Relaxed structures from a DFT study of Cl substituting for Ni at the coincidence interface of Si-terminated NiSi2(111) with O-terminated α-quartz SiO2(0001)

They can include metastable forms and reference structures, such as a clean host or a free molecule. Learned potentials proposed many of the starting structures, and made any amorphous part.

A periodic cell (32 Ni and 64 Si atoms), relaxed in r2SCAN:
96
Lattice="10.7722 0 0 0 10.7722 0 0 0 10.7722" pbc="T T T"
Ni 5.38 0.008 0.05
Ni 10.766 0.008 0.05
Ni 2.687 2.701 0.05
Ni 8.073 2.701 0.05
Ni 5.38 5.394 0.05
Ni 10.766 5.394 0.05
Ni 2.687 8.087 0.05
Ni 8.073 8.087 0.05
Si 1.34 1.353 1.396
Si 4.033 1.355 1.397
Si 6.726 1.353 1.396
Si 9.419 1.355 1.397
Si 1.34 4.048 1.397
Si 4.033 4.046 1.396
Si 6.726 4.048 1.397
Si 9.419 4.046 1.396
Si 1.34 6.739 1.396
Si 4.033 6.742 1.397
Si 6.726 6.739 1.396
Si 9.419 6.742 1.397
Si 1.34 9.434 1.397
Si 4.033 9.432 1.396
Si 6.726 9.434 1.397
Si 9.419 9.432 1.396
Ni 2.687 0.008 2.743
Ni 8.073 0.008 2.743
Ni 5.38 2.701 2.743
Ni 10.766 2.701 2.743
Ni 2.687 5.394 2.743
Ni 8.073 5.394 2.743
Ni 5.38 8.087 2.743
Ni 10.766 8.087 2.743
Si 1.34 1.355 4.09
Si 4.033 1.353 4.089
Si 6.726 1.355 4.09
Si 9.419 1.353 4.089
Si 1.34 4.046 4.089
Si 4.033 4.048 4.09
Si 6.726 4.046 4.089
Si 9.419 4.048 4.09
Si 1.34 6.742 4.09
Si 4.033 6.739 4.089
Si 6.726 6.742 4.09
Si 9.419 6.739 4.089
Si 1.34 9.432 4.089
Si 4.033 9.435 4.09
Si 6.726 9.432 4.089
Si 9.419 9.435 4.09
Ni 5.38 0.008 5.436
Ni 10.766 0.008 5.436
Ni 2.687 2.701 5.436
Ni 8.073 2.701 5.436
Ni 5.38 5.394 5.436
Ni 10.766 5.394 5.436
Ni 2.687 8.087 5.436
Ni 8.073 8.087 5.436
Si 1.34 1.353 6.782
Si 4.033 1.355 6.783
Si 6.726 1.353 6.782
Si 9.419 1.355 6.783
Si 1.34 4.048 6.783
Si 4.033 4.046 6.782
Si 6.726 4.048 6.783
Si 9.419 4.046 6.782
Si 1.34 6.739 6.782
Si 4.033 6.742 6.783
Si 6.726 6.739 6.782
Si 9.419 6.742 6.783
Si 1.34 9.435 6.783
Si 4.033 9.432 6.782
Si 6.726 9.434 6.783
Si 9.419 9.432 6.782
Ni 2.687 0.008 8.129
Ni 8.073 0.008 8.129
Ni 5.38 2.701 8.129
Ni 10.766 2.701 8.129
Ni 2.687 5.394 8.129
Ni 8.073 5.394 8.129
Ni 5.38 8.087 8.129
Ni 10.766 8.087 8.129
Si 1.34 1.355 9.476
Si 4.033 1.353 9.475
Si 6.726 1.355 9.476
Si 9.419 1.353 9.475
Si 1.34 4.046 9.475
Si 4.033 4.048 9.476
Si 6.726 4.046 9.475
Si 9.419 4.048 9.476
Si 1.34 6.742 9.476
Si 4.033 6.739 9.475
Si 6.726 6.742 9.476
Si 9.419 6.739 9.475
Si 1.34 9.432 9.475
Si 4.033 9.434 9.476
Si 6.726 9.432 9.475
Si 9.419 9.435 9.476

A periodic cell (1 Cl, 36 Ni, 48 O and 94 Si atoms), relaxed in r2SCAN with the first 33 atoms held:
179
Lattice="9.52 3.2978 0 -7.616 6.5957 0 -0.1953 -0.3357 27.5296" pbc="T T T"
Si -4.753 6.442 22.61
Si -0.022 7.899 22.603
Si -1.244 3.285 22.786
Si 3.394 4.51 22.949
O 3.27 1.289 23.214
O 0.032 6.485 23.381
O -1.68 4.636 23.582
O -0.311 2.35 23.738
O 7.643 2.522 23.679
O -5.038 5.407 23.823
O 2.839 5.8 23.769
O 3.867 3.497 24.172
Si -0.934 5.776 24.534
Si 3.783 1.877 24.675
Si 0.15 2.378 25.323
Si 2.154 5.787 25.291
Si 0.15 8.963 25.319
Si -5.512 5.615 25.396
Si 5.957 5.669 25.535
Ni -1.815 7.686 25.906
Ni 2.075 1.288 26.141
Ni 4.016 4.518 26.146
Ni 0.282 4.607 26.116
Ni 2.062 7.893 26.2
Ni -1.741 1.216 26.251
Ni -3.65 4.499 26.314
Si 5.871 3.309 26.742
Si 0.188 0.184 26.756
Si 2.116 3.443 26.841
Si -1.652 3.479 26.819
Si -3.659 6.703 26.821
Si 3.953 6.721 26.774
Si 0.157 6.785 26.802
Si -1.537 8.124 0.722
Si 4.208 4.809 0.844
Si 0.434 4.875 0.849
Si -1.498 1.57 0.925
Si 2.308 1.585 0.856
Si 2.302 8.172 0.895
Si -3.358 4.894 0.962
Ni 6.117 3.716 1.637
Ni 4.231 7.028 1.633
Ni 0.41 0.48 1.696
Ni -1.456 3.764 1.719
Ni 2.318 3.767 1.727
Ni -3.408 7.085 1.703
Ni 0.386 7.075 1.675
Si 0.429 2.66 2.447
Si 4.217 2.661 2.433
Si -5.307 5.95 2.398
Si 6.137 5.934 2.397
Si -1.493 5.977 2.422
Si 2.304 5.973 2.399
Si 0.409 9.261 2.405
Si 0.412 0.462 4.002
Si 6.119 3.747 3.958
Si -1.472 3.759 4.014
Si 2.332 3.754 4.016
Si 4.23 7.042 3.962
Si -3.393 7.053 3.989
Si 0.42 7.061 3.978
Ni -5.296 5.93 4.734
Ni 6.13 5.943 4.736
Ni 2.33 5.97 4.744
Ni 0.408 9.259 4.74
Ni 4.233 2.646 4.771
Ni 0.429 2.654 4.787
Ni -1.483 5.961 4.75
Si 2.332 1.512 5.528
Si -1.502 1.564 5.528
Si -3.388 4.843 5.512
Si 0.445 4.876 5.519
Si 4.226 4.856 5.506
Si -1.477 8.148 5.531
Si 2.321 8.155 5.519
Si 0.441 2.643 7.104
Si 4.239 2.588 7.095
Si -1.436 5.965 7.08
Si 0.403 9.26 7.077
Si -5.281 5.824 7.157
Si 2.446 6.012 7.17
Si 6.046 5.988 7.161
Ni 2.333 1.488 7.814
Ni -1.487 1.557 7.81
Ni 4.237 4.729 7.767
Ni -3.291 4.884 7.78
Ni 0.477 4.878 7.794
Ni -1.461 8.132 7.844
Ni 2.251 8.197 7.787
Si 2.338 3.715 8.544
Si -1.443 3.761 8.522
Si 0.424 0.434 8.614
Si 6.136 3.736 8.585
Si -3.356 7.019 8.605
Si 0.45 7.073 8.634
Ni 4.229 7.028 8.803
Si 0.416 4.914 10.147
Si 4.219 4.988 10.131
Si -1.436 1.483 10.152
Si 2.4 1.534 10.166
Si -3.534 4.759 10.162
Si 2.546 8.124 10.173
Si -1.435 8.172 10.27
Ni -1.464 3.736 10.739
Ni 2.301 3.797 10.776
Ni 6.086 3.792 10.825
Ni 0.523 0.434 10.876
Ni -3.314 6.975 10.854
Ni 0.524 7.152 10.895
Ni 4.265 7.036 11.39
Si 0.48 2.653 11.549
Si 4.163 2.619 11.564
Si 2.313 5.946 11.594
Si 6.223 5.939 11.645
Si -1.36 5.965 11.651
Si 8.032 2.794 11.782
Si -5.169 6.071 11.891
Si -1.349 3.067 12.999
Si 4.264 7.586 13.568
Si 3.586 2.636 13.829
Si 7.997 4.16 13.815
Si -0.847 5.17 13.856
Cl 3.952 4.667 13.957
O 2.91 7.876 14.447
O 0.651 4.913 14.495
O 2.144 2.64 14.612
O -4.173 3.65 14.645
O -0.269 0.327 14.711
O 4.659 1.763 14.659
O 6.755 4.509 14.852
O -1.661 6.04 14.942
Si 1.356 3.803 15.472
Si 2.131 8.878 15.461
Si 6.018 5.772 15.601
Si -2.54 7.169 15.674
O 0.81 8.15 16.047
O -3.874 6.455 16.2
O 0.236 2.997 16.319
O -2.371 3.289 16.421
O 2.335 4.613 16.479
O 4.981 5.088 16.634
O -6.423 5.993 16.677
O -1.681 7.825 16.867
Si -1.024 3.274 17.306
Si -4.968 6.178 17.343
Si -0.175 8.194 17.332
Si 3.635 4.707 17.444
O 7.427 3.048 18.035
O -0.779 4.715 17.976
O -4.566 4.808 18.109
O 3.755 3.271 18.182
O 2.578 0.857 18.317
O 0.329 7.088 18.389
O -1.148 2.155 18.453
O 3.47 5.887 18.531
Si 3.085 2.146 19.14
Si -0.307 5.783 19.089
Si 7.852 4.11 19.177
Si 4.207 7.163 19.201
O 1.77 2.74 19.873
O -1.65 6.206 19.874
O 3.062 8.063 19.854
O 0.856 5.196 20.046
O -0.457 0.252 20.07
O 6.572 4.407 20.13
O 4.228 1.662 20.168
O -4.227 3.381 20.296
Si 1.115 3.827 20.877
Si -2.489 7.127 20.89
Si 2.29 9.033 20.863
Si 5.862 5.436 21.162
O -0.352 3.449 21.439
O -3.485 6.088 21.662
O 1.266 8.076 21.667
O -6.134 6.512 21.765
O -1.432 7.947 21.807
O 4.617 4.76 21.943
O 2.139 3.97 22.107
O -2.617 2.596 22.302

A periodic cell (1 Cl, 36 Ni, 48 O and 94 Si atoms), relaxed in r2SCAN with the first 33 atoms held:
179
Lattice="9.52 3.2978 0 -7.616 6.5957 0 -0.1953 -0.3357 27.5296" pbc="T T T"
Si -4.753 6.442 22.61
Si -0.022 7.899 22.603
Si -1.244 3.285 22.786
Si 3.394 4.51 22.949
O 3.27 1.289 23.214
O 0.032 6.485 23.381
O -1.68 4.636 23.582
O -0.311 2.35 23.738
O 7.643 2.522 23.679
O -5.038 5.407 23.823
O 2.839 5.8 23.769
O 3.867 3.497 24.172
Si -0.934 5.776 24.534
Si 3.783 1.877 24.675
Si 0.15 2.378 25.323
Si 2.154 5.787 25.291
Si 0.15 8.963 25.319
Si -5.512 5.615 25.396
Si 5.957 5.669 25.535
Ni -1.815 7.686 25.906
Ni 2.075 1.288 26.141
Ni 4.016 4.518 26.146
Ni 0.282 4.607 26.116
Ni 2.062 7.893 26.2
Ni -1.741 1.216 26.251
Ni -3.65 4.499 26.314
Si 5.871 3.309 26.742
Si 0.188 0.184 26.756
Si 2.116 3.443 26.841
Si -1.652 3.479 26.819
Si -3.659 6.703 26.821
Si 3.953 6.721 26.774
Si 0.157 6.785 26.802
Si -1.526 8.161 0.714
Si 0.448 4.92 0.843
Si 4.22 4.851 0.841
Si -1.48 1.622 0.921
Si 2.323 1.624 0.854
Si 2.316 8.221 0.891
Si -3.343 4.94 0.959
Ni 6.134 3.766 1.623
Ni 4.243 7.077 1.63
Ni 0.426 0.533 1.695
Ni -1.437 3.819 1.711
Ni 2.333 3.812 1.718
Ni -3.388 7.132 1.699
Ni 0.397 7.13 1.663
Si 0.446 2.718 2.447
Si 4.236 2.715 2.417
Si -5.289 6.007 2.389
Si -1.471 6.031 2.419
Si 2.313 6.026 2.38
Si 6.157 5.991 2.377
Si 0.424 9.317 2.395
Si 6.148 3.835 3.938
Si 0.444 0.556 4
Si 2.355 3.835 4
Si -1.436 3.856 4.003
Si -3.358 7.138 3.983
Si 4.253 7.128 3.951
Si 0.444 7.161 3.96
Ni 4.264 2.735 4.749
Ni 8.051 2.769 4.728
Ni -5.26 6.024 4.727
Ni 6.168 6.039 4.702
Ni 2.338 6.056 4.709
Ni 0.457 2.752 4.794
Ni -1.439 6.059 4.75
Si 4.252 4.959 5.439
Si 2.366 1.613 5.511
Si -1.474 1.669 5.531
Si -3.348 4.942 5.49
Si 0.474 4.971 5.54
Si 2.346 8.25 5.473
Si -1.443 8.253 5.519
Si 4.288 2.736 7.063
Si -3.393 2.825 7.106
Si 0.474 2.777 7.112
Si 8.057 2.805 7.059
Si -5.234 5.975 7.143
Si -1.386 6.108 7.078
Si 2.43 6.132 7.105
Ni 4.276 4.915 7.672
Ni 2.29 8.319 7.72
Ni 2.387 1.647 7.793
Ni -1.447 1.697 7.831
Ni -3.235 5.019 7.75
Ni 0.497 4.997 7.844
Ni -1.415 8.29 7.84
Si 2.409 3.879 8.533
Si 0.476 0.561 8.576
Si -1.428 3.901 8.577
Si 6.151 3.899 8.569
Si -3.303 7.163 8.599
Si 0.497 7.222 8.625
Ni 4.285 7.263 8.836
Si 4.252 5.261 9.902
Si 2.5 1.761 10.093
Si -3.494 4.93 10.113
Si 2.59 8.276 10.065
Si -1.395 1.637 10.159
Si 0.437 5.068 10.2
Si -1.416 8.357 10.252
Ni 0.593 0.573 10.846
Ni -1.451 3.877 10.825
Ni 2.389 3.986 10.794
Ni 6.08 3.995 10.823
Ni -3.261 7.161 10.861
Ni 0.562 7.337 10.892
Si 0.546 2.787 11.565
Si 2.322 6.146 11.553
Si -3.211 2.775 11.714
Si 4.26 2.845 11.723
Si 8.058 2.935 11.689
Si -1.29 6.132 11.719
Ni 4.244 5.248 12.155
Si -5.178 6.927 12.157
Si -1.227 2.999 13.117
Cl -4.233 5.174 13.475
Si 3.301 1.952 13.679
Si 8.065 4.003 13.805
Si 4.083 6.672 13.845
Si -0.77 5.142 13.884
O 2.799 7.501 14.436
O 0.76 5.013 14.499
O -0.21 0.061 14.646
O 2.3 2.835 14.605
O -3.168 7.938 14.657
O 6.759 4.092 14.811
O -1.652 5.796 15.069
O 4.983 6.153 15.087
Si 2.423 8.74 15.429
Si 1.468 3.909 15.473
Si -2.337 7.091 15.74
Si 6.057 5.179 15.801
O -5.759 6.039 16.107
O 0.34 3.083 16.314
O -2.307 2.837 16.41
O 2.508 4.704 16.428
O -1.188 8.026 16.356
O 1.443 8.184 16.564
O 5.169 4.399 16.897
O -3.298 6.557 16.908
Si -0.972 3.141 17.276
Si -4.758 6.081 17.374
Si 0.051 8.189 17.368
Si 3.677 4.455 17.532
O -0.983 4.611 17.932
O -4.631 4.614 18.037
O 7.458 2.983 18.147
O 3.408 3.013 18.183
O 0.156 6.959 18.389
O -5.285 7.174 18.443
O -0.939 2.046 18.457
O 3.626 5.653 18.61
Si -0.371 5.6 19.057
Si 2.942 1.867 19.212
Si 7.907 4.09 19.228
Si 4.185 7.045 19.21
O 0.898 4.929 19.816
O 2.976 7.935 19.783
O 4.259 1.435 20.042
O -1.583 5.975 20.038
O 1.74 2.437 20.115
O 6.605 4.502 20.101
O -0.474 0.195 20.176
O -4.262 3.425 20.376
Si 1.119 3.714 20.874
Si -2.442 7.015 20.908
Si 2.306 8.933 20.854
Si 5.863 5.455 21.184
O -0.368 3.461 21.443
O -3.445 6.052 21.743
O -6.077 6.414 21.695
O 1.304 8.001 21.706
O -1.409 7.946 21.755
O 4.631 4.729 21.945
O 2.133 4.022 22.081
O -2.621 2.587 22.333

A periodic cell (37 Ni, 48 O and 94 Si atoms), relaxed in r2SCAN with the first 33 atoms held:
179
Lattice="9.52 3.2978 0 -7.616 6.5957 0 -0.1953 -0.3357 27.5296" pbc="T T T"
Si -4.753 6.442 22.61
Si -0.022 7.899 22.603
Si -1.244 3.285 22.786
Si 3.394 4.51 22.949
O 3.27 1.289 23.214
O 0.032 6.485 23.381
O -1.68 4.636 23.582
O -0.311 2.35 23.738
O 7.643 2.522 23.679
O -5.038 5.407 23.823
O 2.839 5.8 23.769
O 3.867 3.497 24.172
Si -0.934 5.776 24.534
Si 3.783 1.877 24.675
Si 0.15 2.378 25.323
Si 2.154 5.787 25.291
Si 0.15 8.963 25.319
Si -5.512 5.615 25.396
Si 5.957 5.669 25.535
Ni -1.815 7.686 25.906
Ni 2.075 1.288 26.141
Ni 4.016 4.518 26.146
Ni 0.282 4.607 26.116
Ni 2.062 7.893 26.2
Ni -1.741 1.216 26.251
Ni -3.65 4.499 26.314
Si 5.871 3.309 26.742
Si 0.188 0.184 26.756
Si 2.116 3.443 26.841
Si -1.652 3.479 26.819
Si -3.659 6.703 26.821
Si 3.953 6.721 26.774
Si 0.157 6.785 26.802
Si -1.547 8.148 0.717
Si 4.193 4.84 0.845
Si 0.426 4.908 0.846
Si -1.511 1.608 0.924
Si 2.297 1.612 0.857
Si 2.291 8.21 0.895
Si -3.369 4.925 0.963
Ni 6.102 3.749 1.628
Ni 4.214 7.063 1.637
Ni 0.394 0.522 1.702
Ni -1.461 3.807 1.722
Ni 2.304 3.797 1.728
Ni -3.416 7.117 1.704
Ni 0.372 7.117 1.669
Si 4.205 2.696 2.432
Si -5.322 5.993 2.394
Si -1.5 6.019 2.429
Si 2.283 6.009 2.395
Si 6.128 5.973 2.381
Si 0.392 9.303 2.405
Si 0.416 2.702 2.466
Si 6.097 3.805 3.946
Si 0.39 0.534 4.011
Si -1.477 3.83 4.017
Si 2.309 3.806 4.016
Si -3.408 7.112 3.991
Si 0.4 7.135 3.972
Si 4.205 7.102 3.961
Ni 7.995 2.744 4.742
Ni -5.319 5.999 4.732
Ni 2.292 6.026 4.729
Ni 6.12 6.007 4.705
Ni 0.412 2.724 4.825
Ni 4.213 2.701 4.77
Ni -1.485 6.039 4.766
Si 2.315 1.579 5.547
Si -3.403 4.913 5.473
Si 4.206 4.926 5.46
Si 2.288 8.221 5.487
Si -1.525 1.641 5.553
Si 0.424 4.945 5.566
Si -1.495 8.229 5.553
Si 0.416 2.736 7.149
Si 4.218 2.686 7.093
Si 7.981 2.777 7.082
Si -5.318 5.937 7.143
Si -1.447 6.08 7.099
Si 2.369 6.089 7.133
Si 6.058 6.074 7.106
Ni 4.212 4.857 7.692
Ni -3.312 4.981 7.718
Ni 2.201 8.281 7.735
Ni 2.322 1.591 7.848
Ni -1.519 1.664 7.858
Ni 0.43 4.96 7.875
Ni -1.482 8.26 7.89
Si 0.401 0.515 8.604
Si 2.343 3.827 8.564
Si -1.509 3.869 8.602
Si 6.081 3.872 8.629
Si -3.364 7.111 8.631
Si 0.426 7.18 8.67
Ni 4.181 7.188 8.8
Si 4.177 5.216 9.938
Si -3.651 4.845 9.993
Si 2.527 8.218 10.083
Si -1.457 1.6 10.189
Si 2.438 1.664 10.192
Si 0.352 5.033 10.236
Si -1.453 8.325 10.307
Ni 2.295 3.931 10.816
Ni 0.538 0.516 10.868
Ni -1.593 3.847 10.866
Ni 6.027 3.972 10.896
Ni -3.276 7.118 10.89
Ni 0.517 7.294 10.948
Si 0.465 2.749 11.535
Si 4.16 2.769 11.749
Si 8.013 2.9 11.739
Si 2.242 6.079 11.69
Si -3.336 2.76 11.848
Si -1.352 6.094 11.792
Ni -3.627 5.002 12.199
Ni 4.152 5.142 12.171
Si -5.191 6.672 12.238
Si -1.225 3 13.116
Si 4.413 7.053 13.526
Si 3.209 1.831 13.719
Si 8.078 4.027 13.824
Si -0.831 5.125 13.923
O 3.098 7.805 14.229
O 2.204 2.804 14.559
O 0.682 5.025 14.571
O -0.156 0.185 14.668
O -3.221 7.966 14.734
O 6.787 4.164 14.83
O 5.16 6.367 14.834
O -1.818 5.736 15.05
Si 2.571 8.856 15.348
Si 1.425 3.882 15.476
Si 6.067 5.347 15.697
Si -2.328 7.098 15.751
O -5.651 6.167 16.101
O -1.059 7.972 16.212
O 0.33 3.046 16.344
O -2.311 2.95 16.407
O 2.468 4.684 16.41
O 1.573 8.18 16.424
O 5.116 4.592 16.753
O -3.211 6.644 17.015
Si 0.172 8.191 17.236
Si -0.983 3.174 17.298
Si -4.697 6.159 17.407
Si 3.675 4.514 17.475
O 7.53 2.985 18.02
O -0.922 4.641 17.953
O -4.622 4.673 18.037
O 3.524 3.059 18.148
O 0.258 6.982 18.287
O 2.369 0.647 18.472
O -1.011 2.08 18.477
O 3.602 5.702 18.563
Si -0.349 5.696 19.034
Si 2.961 1.969 19.199
Si 7.908 4.053 19.178
Si 4.222 7.056 19.191
O 3.041 7.922 19.842
O 0.873 5.079 19.905
O -1.609 6.14 19.927
O 1.713 2.585 20.003
O -0.442 0.164 20.094
O 4.214 1.558 20.13
O 6.608 4.388 20.101
O -4.188 3.363 20.299
Si 1.105 3.796 20.872
Si -2.468 7.083 20.901
Si 2.319 8.939 20.852
Si 5.887 5.401 21.155
O -0.369 3.493 21.446
O -3.455 6.068 21.707
O -6.097 6.445 21.718
O 1.291 8.021 21.692
O -1.423 7.957 21.787
O 4.63 4.739 21.94
O 2.135 4.013 22.087
O -2.599 2.559 22.302

A periodic cell (1 Cl, 36 Ni, 48 O and 94 Si atoms), relaxed in r2SCAN with the first 33 atoms held:
179
Lattice="9.52 3.2978 0 -7.616 6.5957 0 -0.1953 -0.3357 27.5296" pbc="T T T"
Si -4.753 6.442 22.61
Si -0.022 7.899 22.603
Si -1.244 3.285 22.786
Si 3.394 4.51 22.949
O 3.27 1.289 23.214
O 0.032 6.485 23.381
O -1.68 4.636 23.582
O -0.311 2.35 23.738
O 7.643 2.522 23.679
O -5.038 5.407 23.823
O 2.839 5.8 23.769
O 3.867 3.497 24.172
Si -0.934 5.776 24.534
Si 3.783 1.877 24.675
Si 0.15 2.378 25.323
Si 2.154 5.787 25.291
Si 0.15 8.963 25.319
Si -5.512 5.615 25.396
Si 5.957 5.669 25.535
Ni -1.815 7.686 25.906
Ni 2.075 1.288 26.141
Ni 4.016 4.518 26.146
Ni 0.282 4.607 26.116
Ni 2.062 7.893 26.2
Ni -1.741 1.216 26.251
Ni -3.65 4.499 26.314
Si 5.871 3.309 26.742
Si 0.188 0.184 26.756
Si 2.116 3.443 26.841
Si -1.652 3.479 26.819
Si -3.659 6.703 26.821
Si 3.953 6.721 26.774
Si 0.157 6.785 26.802
Si -1.551 8.133 0.724
Si 4.192 4.817 0.845
Si 0.419 4.88 0.848
Si -1.514 1.577 0.927
Si 2.292 1.585 0.858
Si 2.282 8.179 0.894
Si -3.375 4.897 0.964
Ni 6.097 3.732 1.648
Ni 4.209 7.035 1.635
Ni 0.391 0.482 1.708
Ni -1.471 3.77 1.726
Ni 2.299 3.769 1.725
Ni -3.422 7.087 1.705
Ni 0.363 7.08 1.675
Si 4.198 2.665 2.436
Si -5.325 5.956 2.407
Si -1.513 5.982 2.437
Si 2.28 5.978 2.395
Si 6.116 5.952 2.41
Si 0.385 9.265 2.412
Si 0.41 2.664 2.457
Si 0.376 0.465 4.014
Si -1.497 3.771 4.023
Si 2.302 3.754 4.014
Si 6.087 3.773 3.968
Si -3.422 7.059 3.995
Si 0.38 7.071 3.977
Si 4.19 7.056 3.963
Ni 2.283 5.971 4.734
Ni 0.405 2.654 4.802
Ni 4.206 2.653 4.774
Ni -5.327 5.941 4.752
Ni -1.515 5.968 4.772
Ni 6.093 5.987 4.759
Ni 0.36 9.265 4.752
Si -1.544 1.579 5.519
Si 0.407 4.878 5.536
Si 4.189 4.87 5.485
Si 2.28 8.159 5.501
Si 2.309 1.52 5.551
Si -3.422 4.878 5.573
Si -1.521 8.151 5.564
Si 0.394 2.64 7.116
Si 4.194 2.594 7.097
Si -1.476 5.984 7.102
Si 2.376 6.013 7.15
Si 0.335 9.276 7.088
Si -5.338 5.826 7.175
Si 5.981 6.055 7.186
Ni 4.182 4.753 7.728
Ni 2.3 1.493 7.845
Ni -1.566 1.588 7.792
Ni 0.427 4.862 7.816
Ni 2.179 8.19 7.753
Ni -3.33 4.968 7.881
Ni -1.521 8.142 7.906
Si 0.349 0.445 8.542
Si -1.502 3.763 8.543
Si 2.3 3.729 8.553
Si 6.074 3.762 8.58
Si 0.402 7.059 8.633
Ni 4.168 7.042 8.803
Si -3.403 7.077 8.779
Si 4.156 5.033 10.035
Si -1.533 1.477 10.13
Si 2.422 8.063 10.145
Si 2.39 1.497 10.21
Si -3.567 4.807 10.239
Si 0.358 4.864 10.163
Si -1.597 8.1 10.338
Ni 0.431 0.429 10.774
Ni -1.562 3.7 10.777
Ni 2.269 3.789 10.79
Ni 5.998 3.776 10.828
Ni 0.438 7.107 10.902
Ni 4.219 7.062 11.393
Si 4.117 2.514 11.586
Si 0.406 2.626 11.561
Si -1.463 5.922 11.594
Si -5.33 5.979 11.628
Si 7.994 2.769 11.717
Si 2.187 5.913 11.694
Si 6.164 5.877 11.747
Ni 4.066 4.772 12.415
Si -1.378 3.03 13.083
Cl -4.767 6.548 13.554
Si 4.043 6.623 13.666
Si 3.768 3.044 13.846
Si 8.053 4.017 13.79
Si -0.945 5.253 13.843
O 2.859 7.475 14.427
O 0.556 5.054 14.501
O -0.188 0.06 14.561
O 2.295 3.01 14.573
O 4.721 2.091 14.772
O -1.705 6.27 14.835
O 5.277 6.553 14.756
O 6.835 4.242 14.887
Si 2.226 8.643 15.373
Si 1.359 3.999 15.457
Si 6.072 5.457 15.67
Si -2.5 7.399 15.675
O 0.92 8.049 16.112
O 0.293 3.077 16.275
O -3.759 6.641 16.311
O -2.349 3.043 16.465
O 2.324 4.831 16.466
O -6.245 5.829 16.485
O 4.992 4.721 16.614
O -1.587 7.942 16.878
Si -0.973 3.249 17.291
Si -4.911 6.163 17.312
Si -0.08 8.213 17.366
Si 3.609 4.658 17.451
O -0.839 4.742 17.891
O 7.58 3.089 18.026
O -4.478 4.822 18.122
O 3.516 3.218 18.169
O 2.409 0.778 18.334
O -0.98 2.182 18.498
O 3.629 5.868 18.51
O 0.317 7.093 18.456
Si 2.999 2.038 19.149
Si -0.305 5.734 19.06
Si 7.924 4.153 19.193
Si 4.262 7.186 19.2
O 3.051 8.054 19.798
O 0.898 5.061 19.912
O -1.602 6.102 19.938
O 4.26 1.561 20.044
O 1.754 2.575 20.018
O 6.592 4.484 20.07
O -0.465 0.256 20.152
O -4.228 3.434 20.36
Si 1.115 3.776 20.879
Si -2.465 7.087 20.872
Si 2.299 8.997 20.86
Si 5.867 5.449 21.163
O -0.365 3.477 21.443
O -3.474 6.092 21.676
O 1.284 8.037 21.674
O -6.117 6.47 21.752
O -1.423 7.952 21.776
O 4.622 4.745 21.932
O 2.128 4.002 22.106
O -2.61 2.572 22.314
